Si(100)-(2×1)-H with singly H-terminated dimer atoms, reaction Si-H* + MgCp2 → Si-Mg(C5H5)* + CpH (ligand exchange on a hydrogen-ended surface), 1.18 nm² cell; transition-state theory on ωB97M-V//r²SCAN+rVV10 (remark: not checked against measurements); log10(k/s⁻¹) from the adsorbed state at 100 °C: -8.9; log10(k/s⁻¹) from the adsorbed state at 200 °C: -4.3; log10(k/s⁻¹) from the adsorbed state at 300 °C: -1.3; log10(k/s⁻¹) from the adsorbed state at 400 °C: 0.8